Simulation summary

| Formula | Symmetry | Functional | Lattice constant a [Å] | Lattice constant c [Å] | Density [g/cm³] | Mean distance to the nearest neighbour [Å] | Shortest distance between two atoms [Å] |
|---|---|---|---|---|---|---|---|
| ZrAg2In | P4mm | r2SCAN meta-GGA | 3.208 | 7.638 | 8.908 | 2.909 | 2.854 |